{"formula": "an isolated pair of neutral F and Mo atoms", "case": "lowest electronic state found, positive if the Mo end is positive", "xc": "scalar-relativistic r2SCAN", "μ(R = 0.2 Å) [D]": -1.78, "μ(R = 0.25 Å) [D]": -1.77, "μ(R = 0.3 Å) [D]": -1.77, "μ(R = 0.35 Å) [D]": -1.83, "μ(R = 0.4 Å) [D]": -1.95, "μ(R = 0.45 Å) [D]": -2.32}
{"formula": "gaseous CoBr(CO)3", "case": "name: bromotricarbonylcobalt", "xc": "ωB97M-V without VV10//ωB97X-D3(BJ)", "remark": "a ground state's spin is unsure", "net dipole moment [D]": 4.45}
{"formula": "Li–Ba pair (neutral atoms, isolated)", "case": "lowest electronic state located, positive if the negative end points away from Ba", "xc": "scalar-relativistic r2SCAN", "μ(R = 0.1 Å) [D]": 0.30, "μ(R = 0.125 Å) [D]": 0.78, "μ(R = 0.15 Å) [D]": 1.18, "μ(R = 0.2 Å) [D]": 1.46, "μ(R = 0.25 Å) [D]": 1.55, "μ(R = 0.3 Å) [D]": 1.69}
{"formula": "gaseous Ir(thd)(CO)", "case": "name: carbonyl(2,2,6,6-tetramethyl-3,5-heptanedionato)iridium", "xc": "ωB97M-V without VV10//ωB97X-D3(BJ)", "net dipole moment [D]": 4.32}
{"formula": "gaseous Co(SiH2Cl)(tmeda)Cl", "case": "tmeda: tetramethylethylenediamine", "xc": "ωB97X-D3(BJ)", "net dipole moment [D]": 7.77}
{"formula": "gaseous AsCl2(NHMe)", "case": "name: dichloro(methylamino)arsine", "xc": "ωB97M-V without VV10//ωB97X-D3(BJ)", "net dipole moment [D]": 2.88}
{"formula": "gaseous Hf(C5H5)2(CH6B)2 (CH6B has SMILES [BH3-]C)", "case": "from the crystal with space group Pna21, 4 formula units per primitive cell, hypothetical packing copied from the Zr analogue", "xc": "rev-vdW-DF2", "permanent electric dipole moment (μ) [D]": 4.75, "average Hf–C bond length [Å]": 2.508, "average Hf–B bond length [Å]": 2.549}
{"formula": "gaseous WH5", "case": "name: tungsten pentahydride", "xc": "ωB97M-V without VV10//ωB97X-D3(BJ)", "net dipole moment [D]": 1.26}
{"formula": "gaseous Ir(HCOO)(cod)", "case": "cod: 1,5-cyclooctadiene", "xc": "ωB97X-D3(BJ)", "net dipole moment [D]": 1.42}
{"formula": "an isolated pair of neutral Re and Au atoms", "case": "lowest electronic state found, positive if the Au end is positive", "xc": "scalar-relativistic r2SCAN", "μ(R = 1.6 Å) [D]": -1.09, "μ(R = 1.8 Å) [D]": 0.29, "μ(R = 2 Å) [D]": -0.63, "μ(R = 2.2 Å) [D]": -1.12, "μ(R = 2.4 Å) [D]": -1.69}
{"formula": "gaseous Si(OH)3(cyclo[CHCHCHCHCH])", "xc": "ωB97X-D3(BJ)", "net dipole moment [D]": 0.96}
{"formula": "gaseous Ru(allyl)2(CO)2", "xc": "PBE0-D3(BJ)", "permanent electric dipole moment [D]": 2.26, "HOMO eigenvalue [eV]": -6.83, "computed HOMO–LUMO gap [eV]": 6.25, "zero-point correction [kJ mol⁻¹]": 421.6, "standard entropy S° at 298 K [J/(mol K)]": 446, "harmonic wavenumber of the strongest infrared band [cm⁻¹]": 2075}
{"formula": "gaseous AsH2Ph", "xc": "PBE0-D3(BJ)", "permanent electric dipole moment [D]": 1.00, "HOMO eigenvalue [eV]": -7.38, "computed HOMO–LUMO gap [eV]": 6.62, "zero-point correction [kJ mol⁻¹]": 279.4, "standard entropy S° at 298 K [J/(mol K)]": 352, "harmonic wavenumber of the strongest infrared band [cm⁻¹]": 2186}
{"formula": "Sc–Au pair (neutral atoms, isolated)", "case": "lowest electronic state located, positive if the negative end points away from Au", "xc": "scalar-relativistic r2SCAN", "μ(R = 2.2 Å) [D]": -1.39}
{"formula": "gaseous CoH(cyclo[NSiH2NHSiH2])Cp(CO)", "xc": "ωB97X-D3(BJ)", "net dipole moment [D]": 3.76}
{"formula": "gaseous SiH2IOCHO", "xc": "ωB97X-D3(BJ)", "net dipole moment [D]": 1.90}
{"formula": "I–Cs pair (neutral atoms, isolated)", "case": "lowest electronic state located, positive if the negative end points away from Cs", "xc": "scalar-relativistic r2SCAN", "μ(R = 2.4 Å) [D]": 5.68, "μ(R = 2.6 Å) [D]": 7.07, "μ(R = 2.8 Å) [D]": 8.35}
{"formula": "gaseous SnHBr", "case": "name: bromohydridotin", "xc": "ωB97M-V without VV10//ωB97X-D3(BJ)", "net dipole moment [D]": 2.60}
{"formula": "gaseous CH2FI", "case": "name: fluoroiodomethane", "xc": "ωB97M-V without VV10//ωB97X-D3(BJ)", "net dipole moment [D]": 1.59}
{"formula": "gaseous Rh(N(CH3)2)(PF3)2", "xc": "ωB97X-D3(BJ)", "net dipole moment [D]": 2.09}
{"formula": "gaseous InMe2(OMe)", "xc": "PBE0-D3(BJ)", "permanent electric dipole moment [D]": 2.38, "HOMO eigenvalue [eV]": -6.92, "computed HOMO–LUMO gap [eV]": 6.10, "zero-point correction [kJ mol⁻¹]": 293.6, "standard entropy S° at 298 K [J/(mol K)]": 408, "harmonic wavenumber of the strongest infrared band [cm⁻¹]": 1130}
{"formula": "gaseous TaOF3", "case": "name: trifluorooxotantalum", "xc": "ωB97M-V without VV10//ωB97X-D3(BJ)", "net dipole moment [D]": 1.75}
{"formula": "an isolated pair of neutral Mg and Cl atoms", "case": "lowest electronic state found, positive if the Cl end is positive", "xc": "scalar-relativistic r2SCAN", "μ(R = 0.4 Å) [D]": -1.09, "μ(R = 0.45 Å) [D]": -0.80, "μ(R = 0.5 Å) [D]": 0.05, "μ(R = 0.6 Å) [D]": -0.07, "μ(R = 0.7 Å) [D]": 0.31, "μ(R = 0.8 Å) [D]": 0.84}
{"formula": "gaseous CuCl(CNMe)", "case": "name: chloro(methyl isocyanide)copper", "xc": "ωB97M-V without VV10//ωB97X-D3(BJ)", "net dipole moment [D]": 10.69}
{"formula": "gaseous CuCl(C2Me2)", "case": "C2Me2: 2-butyne", "xc": "PBE0-D3(BJ)", "permanent electric dipole moment [D]": 6.98, "HOMO eigenvalue [eV]": -6.88, "computed HOMO–LUMO gap [eV]": 5.85, "zero-point correction [kJ mol⁻¹]": 228.5, "standard entropy S° at 298 K [J/(mol K)]": 386, "harmonic wavenumber of the strongest infrared band [cm⁻¹]": 1467}
{"formula": "an isolated pair of neutral Be and Nb atoms", "case": "lowest electronic state found, positive if the Nb end is positive", "xc": "scalar-relativistic r2SCAN", "μ(R = 0.8 Å) [D]": 3.58, "μ(R = 0.9 Å) [D]": 3.79, "μ(R = 1 Å) [D]": 3.90, "μ(R = 1.1 Å) [D]": 3.94, "μ(R = 1.2 Å) [D]": 3.92, "μ(R = 1.3 Å) [D]": 3.81}
{"formula": "gaseous MgCp(iPr)", "xc": "PBE0-D3(BJ)", "permanent electric dipole moment [D]": 0.85, "HOMO eigenvalue [eV]": -5.99, "computed HOMO–LUMO gap [eV]": 5.55, "zero-point correction [kJ mol⁻¹]": 461.1, "standard entropy S° at 298 K [J/(mol K)]": 426, "harmonic wavenumber of the strongest infrared band [cm⁻¹]": 802}
{"formula": "gaseous WO2Br", "case": "name: bromodioxotungsten", "xc": "ωB97M-V without VV10//ωB97X-D3(BJ)", "net dipole moment [D]": 2.51}
{"formula": "gaseous WHBr4", "xc": "PBE0-D3(BJ)", "permanent electric dipole moment [D]": 0.45, "HOMO eigenvalue [eV]": -6.42, "computed HOMO–LUMO gap [eV]": 2.52, "zero-point correction [kJ mol⁻¹]": 29.9, "standard entropy S° at 298 K [J/(mol K)]": 427, "harmonic wavenumber of the strongest infrared band [cm⁻¹]": 263}
{"formula": "an isolated pair of neutral O and Pt atoms", "case": "lowest electronic state found, positive if the Pt end is positive", "xc": "scalar-relativistic r2SCAN", "μ(R = 1.1 Å) [D]": -1.74, "μ(R = 1.2 Å) [D]": -0.82, "μ(R = 1.3 Å) [D]": 0.04, "μ(R = 1.4 Å) [D]": 0.78, "μ(R = 1.5 Å) [D]": 1.39}
{"formula": "Na–Ga pair (neutral atoms, isolated)", "case": "lowest electronic state located, positive if the negative end points away from Ga", "xc": "scalar-relativistic r2SCAN", "μ(R = 0.15 Å) [D]": -6.21, "μ(R = 0.2 Å) [D]": -5.85, "μ(R = 0.25 Å) [D]": -3.90, "μ(R = 0.3 Å) [D]": -3.17, "μ(R = 0.35 Å) [D]": -2.17, "μ(R = 0.4 Å) [D]": -0.37}
{"formula": "gaseous Rh(CH3)(CO)2", "xc": "ωB97X-D3(BJ)", "net dipole moment [D]": 1.85}